unsupported 8-cation-layer ZrO2 (112) slab cleaved from the tetragonal P42/nmc phase, indexed on a 3.6 × 3.6 × 5.2 Å cell, with 3 NH3 taken up on each face per 37 Å² cell by r2SCAN+rVV10 (remark: not checked against measurements; it may have no barrier to the lower form; only metastable) => surface energy σ (mean of both faces, relative to the crystal and free NH3 at 0 K) 0.42 J/m^2, E − E_ref (ref.: bulk monoclinic P21/c with isolated NH3 at 0 K) 181.8 meV per cation, mean NH3 uptake energy per molecule, relative to the adsorbate-free film (negative if downhill) -1.172 eV, energy relative to the most stable structure found for this film 55 meV per cation
unsupported 8-cation-layer Hf0.5Zr0.5O2 (-111) slab cleaved from the monoclinic P21/c phase, Hf and Zr in alternate planes, with 4 H2O taken up on each face per 44 Å² cell by PBEsol on r2SCAN+rVV10 geometries (remark: the same calculation in r2SCAN+rVV10 missed its lab check) => surface energy σ (mean of both faces, relative to the crystal and free H2O at 0 K) -0.52 J/m^2, mean H2O uptake energy per molecule, relative to the adsorbate-free film (negative if downhill) -1.125 eV